Computed values

rhombohedral antimony [R-3m], tin substitutional, 1-in-32 replacement / GGA-PBE (remark: doubtful) / DOS within ~0.4 eV of EF 0.201 states/eV per atom
ordered AlP0.5As0.5 [P3m1], (11-20) surface plane, 6.0 Å thick layer / GGA-PBEsol (remark: doubtful: it includes the strain energy of another functional's geometry) / surface formation energy 0.86 J m⁻²
Li3Au [Fm-3m], (110) surface plane, 11.0 Å thick layer / MACE-MPA-0 (machine-learned potential) / surface formation energy 0.54 J m⁻²
InGaO3 [R3c], neutral Ga-on-In antisite, 40-atom cell / r²SCAN / calculated widest gap in the density of states around EF 2.349 eV / calculated energy of the lowest unoccupied state relative to the highest occupied state 2.349 eV [observed: undoped InGaO3 (β-Ga2O3 type, C2/m): band gap 3.3 eV (approximate)]
IrCoSi4 [P4/mmm], (101) surface plane, 12.8 Å thick layer / r²SCAN / E_vac − EF 5.15 eV
Cd6SeSTe4 [Cm] / GGA-PBE (remark: doubtful: the gap is so narrow that the bands may be inverted) / electron effective mass 0.05 mₑ
Ga2AlPAs2 [I-4m2], silicon incorporated on the aluminum sublattice, 1-in-5 replacement / GGA-PBEsol / substitutional energy 1.66 eV
Hf3TaNb2N6 [P3m1], sulfur incorporated on the nitrogen sublattice (site 1 of 6), 5.56% S-doped / LDA / DOS within ~0.4 eV of EF 0.311 states/eV per atom